DFT results

With DFT (LDA), we obtain for ordered YNi4Si0.5Ge0.5 in Immm (remark: doubtful: it includes the strain energy of another functional's geometry) a ΔH_mix relative to YNi4Si (Cmmm) and YNi4Ge (Cmmm) of -0.151 meV per atom.